DFT results

Within PBEsol ΔSCF on r2SCAN+rVV10 geometries, a surface O atom (bonded to H and Hf, and to Al of the adsorbate; level with the adsorbate-free surface's top heavy atom) beside the adsorbed product of the step O-H* + AlMe3 → O-AlMe2* + CH4 on hydroxyl-covered m-HfO2(-111) with terminal OH at 2.3/nm², bridging OH at 2.3/nm² and H2O at 2.3/nm² (coverage 0.76 per nm²) (remark: its lab check passed, but had no case like this; the product may have lower forms) is found to have a core-level O 1s binding energy (from the vacuum level of the adsorbate-free surface, calibrated to one measured line) of 536.67 eV and a core-level O 1s binding-energy shift (relative to the substrate's own line) of 1.79 eV.
Within PBEsol ΔSCF on r2SCAN+rVV10 geometries, a surface O atom (bonded to H and 2 Zr; donating an H bond to O; 0.1 Å above the adsorbate-free surface's top heavy atom) beside reacted EtOH (split into C2H5O (on Zr) and H (on O)) on bare monoclinic ZrO2(001) (coverage 0.93 per nm²) (remark: its lab check passed, but had no case like this; the surface is metastable, as it has a lower form; other products may be lower) is found to have a core-level O 1s binding energy (from the vacuum level of the adsorbate-free surface, calibrated to one measured line) of 537.09 eV and a core-level O 1s binding-energy shift (relative to the substrate's own line) of 1.27 eV.
Within PBEsol ΔSCF on r2SCAN+rVV10 geometries, a surface O atom (bonded to 2 Ga, and to Ga of the adsorbate; 1.8 Å below the adsorbate-free surface's top heavy atom) beside the adsorbed product of the step O-GaEt2* + H2O → O-GaEt(OH)* + C2H6 (earlier: GaEt3 binds at O-H and loses Et as C2H6) on hydroxylated β-Ga2O3(010) surface with 5.8 terminal and 5.8 bridging OH groups per nm² (coverage 0.73 per nm²) (remark: its lab check passed, but had no case like this; the product may have lower forms) is found to have a core-level O 1s binding energy (from the vacuum level of the adsorbate-free surface, calibrated to one measured line) of 536.09 eV and a core-level O 1s binding-energy shift (relative to the substrate's own line) of 0.32 eV.
A surface O atom (bonded to Si, and to Hf of the adsorbate; 0.3 Å below the adsorbate-free surface's top heavy atom) beside the adsorbed product of the step O-Hf(NEtMe)3* + AcOH → O-Hf(NEtMe)2(OAc)* + HNEtMe (earlier: Hf(NEtMe)4 binds at O-H and loses NEtMe as HNEtMe) on α-cristobalite SiO2(101) with 4.9 Q³ silanols/nm² (coverage 0.61 per nm²) was studied in r2SCAN ΔSCF on r2SCAN+rVV10 geometries (remark: its lab check passed, but had no case like this; the product may have lower forms), where its core-level O 1s binding energy (from the vacuum level of the adsorbate-free surface, calibrated to one measured line) equals 536.30 eV, its core-level O 1s binding-energy shift (relative to the substrate's own line) equals -1.67 eV, its initial-state part of the O 1s shift (relative to the substrate's own line) equals -1.02 eV and its final-state (screening) part of the O 1s shift (relative to the substrate's own line) equals -0.65 eV.
Within r2SCAN ΔSCF on r2SCAN+rVV10 geometries, an O atom (bonded to C, and to Ru of the surface; one of 2 alike) of intact adsorbed Co(CO)3(NO) on bare Ru(0001) (coverage 0.99 per nm²) (remark: its lab check passed, but had no case like this; partly dissociated, with a bond stretched by over 18%) is found to have a core-level O 1s binding energy (from the Fermi level, calibrated to one measured line) of 531.02 eV.
A surface O atom (bonded to O and 2 Ti; 1.3 Å below the adsorbate-free surface's top heavy atom) beside reacted F2 (split into 2 × F (on Ti)) on hydroxylated anatase TiO2(001) surface (4.7 terminal OH/nm²) (coverage 0.78 per nm²) was studied in PBEsol ΔSCF on r2SCAN+rVV10 geometries (remark: its lab check passed, but had no case like this; the real surface's full reconstruction is left out; other products may be lower; less sure, as electrons probably drifted into a level that the hole pulls down), where its core-level O 1s binding energy (from the vacuum level of the adsorbate-free surface, calibrated to one measured line) equals 538.44 eV and its core-level O 1s binding-energy shift (relative to the substrate's own line) equals 2.75 eV.
Within PBEsol ΔSCF on r2SCAN+rVV10 geometries, an O atom (bonded to C and Al) of intact adsorbed Al(OMe)3 on clean Cu(111) (coverage 1.14 per nm²) (remark: its lab check passed, but had no case like this) is found to have a core-level O 1s binding energy (from the Fermi level, calibrated to one measured line) of 530.89 eV.
A surface O atom (bonded to Mo of the adsorbate; 3.6 Å above the adsorbate-free surface's top heavy atom) beside reacted MoF6 (split into F5MoO (with O from the slab, on La) and F (on La)) on bare hexagonal La2O3(0001) (coverage 0.83 per nm²) was studied in PBEsol ΔSCF on r2SCAN+rVV10 geometries (remark: its lab check passed, but had no case like this; other products may be lower; a little less sure, as it converged slowly), where its core-level O 1s binding energy (from the vacuum level of the adsorbate-free surface, calibrated to one measured line) equals 536.72 eV.
An O atom (bonded to Si and Ti of the surface) of reacted SO2 (split into 2 × O (on Si and Ti) and S (on Si and Ti)) on bare C54-TiSi2(001) (coverage 0.64 per nm²) was studied in PBEsol ΔSCF on r2SCAN+rVV10 geometries (remark: its lab check passed, but had no case like this; the thin slab distorts; the surface is metastable, as it has a lower form; other products may be lower), where its core-level O 1s binding energy (from the Fermi level, calibrated to one measured line) equals 530.10 eV.
Within PBEsol ΔSCF on r2SCAN+rVV10 geometries, a surface O atom (bonded to H and 2 Al, and to Ti of the adsorbate; donating 2 H bonds to O; 0.2 Å above the adsorbate-free surface's top heavy atom) beside intact adsorbed Ti(OMe)4 on α-Al2O3 (0001) (hydroxylated, bridging OH: 15.3 nm⁻²) (coverage 0.73 per nm²) (remark: its lab check passed, but had no case like this) is found to have a core-level O 1s binding energy (from the vacuum level of the adsorbate-free surface, calibrated to one measured line) of 535.83 eV and a core-level O 1s binding-energy shift (relative to the substrate's own line) of 1.49 eV.
Within PBEsol ΔSCF on r2SCAN+rVV10 geometries, a surface O atom (bonded to H and Zn, and to In of the adsorbate; donating an H bond to O; 0.5 Å above the adsorbate-free surface's top heavy atom) beside the adsorbed product of the step O-H* + InEt3 → O-InEt2* + C2H6 on hydroxylated (0001) slab of wurtzite ZnO (bridging OH: 5.6 nm⁻²) (coverage 0.92 per nm²) (remark: its lab check passed, but had no case like this; the slab has an unscreened polarization field; the slab's own field lowers the top's lines by roughly 0.2 eV against the substrate's; the product may have lower forms) is found to have a core-level O 1s binding energy (from the vacuum level of the adsorbate-free surface, calibrated to one measured line) of 534.14 eV and a core-level O 1s binding-energy shift (relative to the substrate's own line) of 0.62 eV.
A surface O atom (bonded to Si, and to W of the adsorbate; 0.1 Å above the adsorbate-free surface's top heavy atom) beside the adsorbed product of the step O-H* + WF6 → O-WF5* + HF on 4H-SiC(0001):OH (all top Si atoms singly terminated) (coverage 1.02 per nm²) was studied in PBEsol ΔSCF on r2SCAN+rVV10 geometries (remark: its lab check passed, but had no case like this; an idealized termination; the product may have lower forms), where its core-level O 1s binding energy (from the vacuum level of the adsorbate-free surface, calibrated to one measured line) equals 537.11 eV.
Within HSE06 ΔSCF on r2SCAN+rVV10 geometries, a surface O atom (bonded to Zn and Ga, and to Zr of the adsorbate; 0.5 Å below the adsorbate-free surface's top heavy atom) beside the adsorbed product of the step O-Zr(C5H5)(NMe2)2* + H2O → O-Zr(C5H5)(NMe2)(OH)* + HNMe2 (earlier: ZrCp(NMe2)3 binds at O-H and loses NMe2 as HNMe2) on amorphous InGaZnO4 surface with OH at an areal density of 6.9 nm⁻² (coverage 0.86 per nm²) (remark: its lab check passed, but had no case like this; one small patch, and a learned potential made the glass; the surface is metastable, as it has a lower form; the product may have lower forms) is found to have a core-level O 1s binding energy (from the vacuum level of the adsorbate-free surface, calibrated to one measured line) of 534.52 eV and a core-level O 1s binding-energy shift (relative to the substrate's own line) of -0.02 eV.
Within PBEsol ΔSCF on r2SCAN+rVV10 geometries, an O atom (bonded to W) of intact adsorbed WOCl4 on Ir(111)-(2×2) with 0.25 ML of O in fcc sites (coverage 0.98 per nm²) (remark: its lab check passed, but had no case like this; partly dissociated, with a bond stretched by over 18%; at best metastable, as a reacted form is lower; a bond of the surface opens) is found to have a core-level O 1s binding energy (from the Fermi level, calibrated to one measured line) of 529.95 eV.
A surface O atom (bonded to 3 Y, and to Hf of the adsorbate; 0.6 Å below the adsorbate-free surface's top heavy atom; one of 3 alike) beside reacted HfCl4 (split into Cl3Hf (on O and Y) and Cl (on Y)) on hydroxylated bixbyite Y2O3(111), with 3.1 bridging OH per nm² (coverage 0.52 per nm²) was studied in r2SCAN ΔSCF on r2SCAN+rVV10 geometries (remark: its lab check passed, but had no case like this; other products may be lower), where its core-level O 1s binding energy (from the vacuum level of the adsorbate-free surface, calibrated to one measured line) equals 533.58 eV, its core-level O 1s binding-energy shift (relative to the substrate's own line) equals 0.69 eV, its initial-state part of the O 1s shift (relative to the substrate's own line) equals 0.56 eV and its final-state (screening) part of the O 1s shift (relative to the substrate's own line) equals 0.13 eV.